First-principles data

YLuTa2O8 in C2 / SevenNet-l3i5 (machine-learned potential) / Hill-averaged shear modulus G_H: 68.42 GPa / VRH Young's modulus: 178.4 GPa / Poisson's ratio (Voigt–Reuss–Hill average): 0.304
Hf8Sn in I4/mmm, no. 139 / PET-OMat-S (machine-learned potential) / Hill-averaged shear modulus G_H: 48.36 GPa / VRH Young's modulus: 125.2 GPa / elastic stiffness constant C11: 161.4 GPa / elastic stiffness constant C12: 61.72 GPa / elastic stiffness constant C13: 80.47 GPa / elastic stiffness constant C33: 145.9 GPa
CsRbV2N4 in F-43m, no. 216 / DFT-PBEsol / Hill-averaged shear modulus G_H: 40.66 GPa / VRH Young's modulus: 108.8 GPa / Γ-point frequency of the computational cell's topmost phonon branch: 1056 cm⁻¹ / Poisson's ratio (Voigt–Reuss–Hill average): 0.338 / polycrystalline longitudinal elastic wave velocity v_l: 6.110 km s⁻¹ / polycrystalline shear wave velocity: 3.022 km s⁻¹
Zr2PtPdGa2 in P-6m2 / MACE-MPA-0 (machine-learned potential) / Hill-averaged shear modulus G_H: 50.92 GPa / VRH Young's modulus: 135.3 GPa / elastic stiffness constant C11: 247.7 GPa / elastic stiffness constant C12: 126.7 GPa / elastic stiffness constant C13: 88.53 GPa / elastic stiffness constant C33: 145.1 GPa
ZrGe3O8 in P2, no. 3 / rigid-ion Morse (force field) / Hill-averaged shear modulus G_H: 122.0 GPa / VRH Young's modulus: 317.6 GPa / mixing enthalpy with respect to Pbcn GeO2 and Pbcn ZrO2: 23.25 meV per atom / Poisson's ratio (Voigt–Reuss–Hill average): 0.302 / polycrystalline longitudinal elastic wave velocity v_l: 8.485 km s⁻¹ / polycrystalline shear wave velocity: 4.521 km s⁻¹
Zr5GaSn2 in I4/mcm, no. 140 / SevenNet-l3i5 (machine-learned potential) / Hill-averaged shear modulus G_H: 34.27 GPa / VRH Young's modulus: 92.35 GPa / elastic stiffness constant C11: 158.7 GPa / elastic stiffness constant C12: 86.48 GPa / elastic stiffness constant C13: 66.53 GPa / elastic stiffness constant C33: 152.3 GPa
Ag2BiInS4 in Pmn21, no. 31 / DFT-PBEsol (remark: doubtful: it relaxed to a cell whose proportions differ from the given one's by over 8%) / Hill-averaged shear modulus G_H: 7.09 GPa / VRH Young's modulus: 20.36 GPa / Poisson's ratio (Voigt–Reuss–Hill average): 0.435
Y3ScAg2 in P4/mmm, no. 123 / PET-MAD-S 1.6 (machine-learned potential) / Hill-averaged shear modulus G_H: 26.05 GPa / VRH Young's modulus: 67.43 GPa / elastic stiffness constant C11: 84.45 GPa / elastic stiffness constant C12: 36.79 GPa / elastic stiffness constant C13: 43.04 GPa / elastic stiffness constant C33: 76.72 GPa
VNi2Zn in Cmmm, no. 65 / PET-OMat-S (machine-learned potential) / Hill-averaged shear modulus G_H: 75.66 GPa / VRH Young's modulus: 197.4 GPa / elastic stiffness constant C11: 281.4 GPa / elastic stiffness constant C12: 91.91 GPa / elastic stiffness constant C13: 132.9 GPa / elastic stiffness constant C33: 237.6 GPa
Y2S2Se in Immm, no. 71 / DFT-PBEsol / Hill-averaged shear modulus G_H: 26.13 GPa / VRH Young's modulus: 67.49 GPa / Poisson's ratio (Voigt–Reuss–Hill average): 0.292 / polycrystalline longitudinal elastic wave velocity v_l: 4.719 km s⁻¹ / polycrystalline shear wave velocity: 2.559 km s⁻¹
CaIrPtSi2 in P4/nmm, no. 129 / PET-OMAD-S (machine-learned potential) / Hill-averaged shear modulus G_H: 57.59 GPa / VRH Young's modulus: 152.7 GPa / elastic stiffness constant C11: 219.2 GPa / elastic stiffness constant C12: 107.6 GPa / elastic stiffness constant C13: 111.9 GPa / elastic stiffness constant C33: 212.7 GPa
Ga6PSb3As2 in C2, no. 5 / DFT-PBEsol / Hill-averaged shear modulus G_H: 36.12 GPa / VRH Young's modulus: 90.34 GPa / Γ-point frequency of the computational cell's topmost phonon branch: 322.0 cm⁻¹ / mixing enthalpy with respect to C2 Ga6PAs5 and C2 Ga6PSb5: 29.52 meV per atom / Poisson's ratio (Voigt–Reuss–Hill average): 0.251 / Vickers hardness predicted by an empirical model: 5.454 GPa
Mg4HfZrTi2O12 in R3, no. 146 / SevenNet-0+D3(BJ) (machine-learned potential) / Hill-averaged shear modulus G_H: 74.00 GPa / VRH Young's modulus: 193.2 GPa / elastic stiffness constant C11: 278.7 GPa / elastic stiffness constant C12: 129.6 GPa / elastic stiffness constant C13: 106.3 GPa / elastic stiffness constant C33: 250.9 GPa
AgZnAlSe3 in P1, no. 1 / PET-OMAD-S (machine-learned potential) / Hill-averaged shear modulus G_H: 21.15 GPa / VRH Young's modulus: 56.74 GPa / Poisson's ratio (Voigt–Reuss–Hill average): 0.342 / polycrystalline longitudinal elastic wave velocity v_l: 4.136 km s⁻¹ / polycrystalline shear wave velocity: 2.029 km s⁻¹ / θ_D from elastic constants: 236.7 K
CsGaBiH in P3m1 / SevenNet-l3i5 (machine-learned potential) / Hill-averaged shear modulus G_H: 6.92 GPa / VRH Young's modulus: 16.73 GPa / elastic stiffness constant C11: 26.31 GPa / elastic stiffness constant C12: 11.01 GPa / elastic stiffness constant C13: 1.11 GPa / elastic stiffness constant C33: 14.73 GPa
LiCu3ZrSe4 in P-43m / SevenNet-0 (machine-learned potential) / Hill-averaged shear modulus G_H: 14.97 GPa / VRH Young's modulus: 40.32 GPa / elastic stiffness constant C11: 67.83 GPa / elastic stiffness constant C12: 31.99 GPa / elastic stiffness constant C44: 13.27 GPa / Γ-point frequency of the computational cell's topmost phonon branch: 314.9 cm⁻¹
HfMn4P2 in P42/mnm / PET-OMat-S (machine-learned potential) / Hill-averaged shear modulus G_H: 104.2 GPa / VRH Young's modulus: 264.4 GPa / elastic stiffness constant C11: 280.1 GPa / elastic stiffness constant C12: 149.4 GPa / elastic stiffness constant C13: 127.1 GPa / elastic stiffness constant C33: 349.1 GPa
RhNiCuZn in F-43m, no. 216 / MACE-MPA-0 (machine-learned potential) / Hill-averaged shear modulus G_H: 42.45 GPa / VRH Young's modulus: 117.3 GPa / elastic stiffness constant C11: 177.3 GPa / elastic stiffness constant C12: 158.3 GPa / elastic stiffness constant C44: 100.6 GPa / Poisson's ratio (Voigt–Reuss–Hill average): 0.381
LiTaCoAl in F-43m, no. 216 / DFT-PBEsol / Hill-averaged shear modulus G_H: 109.9 GPa / VRH Young's modulus: 269.6 GPa / elastic stiffness constant C11: 280.0 GPa / elastic stiffness constant C12: 106.2 GPa / elastic stiffness constant C44: 128.7 GPa / Poisson's ratio (Voigt–Reuss–Hill average): 0.226
NaAgC2 in P4/mmm, no. 123 / DFT-HSE06 / Hill-averaged shear modulus G_H: 18.95 GPa / VRH Young's modulus: 48.74 GPa / elastic stiffness constant C11: 40.82 GPa / elastic stiffness constant C12: 10.53 GPa / elastic stiffness constant C13: 3.21 GPa / elastic stiffness constant C33: 348.4 GPa
BaSrCrNbO6 in F-43m, no. 216 / DFT-HSE06 (remark: not the ground state) / Hill-averaged shear modulus G_H: 112.9 GPa / VRH Young's modulus: 279.5 GPa / max. atomic spin moment m_s: 2.812 μ_B / Poisson's ratio (Voigt–Reuss–Hill average): 0.238 / polycrystalline longitudinal elastic wave velocity v_l: 7.307 km s⁻¹ / polycrystalline shear wave velocity: 4.284 km s⁻¹
Sc3Zr3MnSb2 in P-62m, no. 189 / PET-OMat-S (machine-learned potential) / Hill-averaged shear modulus G_H: 37.34 GPa / VRH Young's modulus: 97.52 GPa / elastic stiffness constant C11: 137.8 GPa / elastic stiffness constant C12: 63.86 GPa / elastic stiffness constant C13: 67.77 GPa / elastic stiffness constant C33: 93.53 GPa
Au3InBi2 in Cmcm, no. 63 / PET-OMat-S (machine-learned potential) / Hill-averaged shear modulus G_H: 13.64 GPa / VRH Young's modulus: 38.34 GPa / Poisson's ratio (Voigt–Reuss–Hill average): 0.406 / polycrystalline longitudinal elastic wave velocity v_l: 2.649 km s⁻¹ / polycrystalline shear wave velocity: 1.054 km s⁻¹ / θ_D from elastic constants: 121.0 K
Sr3CaAu2P2 in Cm, no. 8 / PET-OMat-S (machine-learned potential) / Hill-averaged shear modulus G_H: 15.73 GPa / VRH Young's modulus: 40.40 GPa / Γ-point frequency of the computational cell's topmost phonon branch: 260.0 cm⁻¹ / mixing enthalpy with respect to R3m Sr2AuP and R3m Ca2AuP: 5.359 meV per atom / Poisson's ratio (Voigt–Reuss–Hill average): 0.284 / polycrystalline longitudinal elastic wave velocity v_l: 3.208 km s⁻¹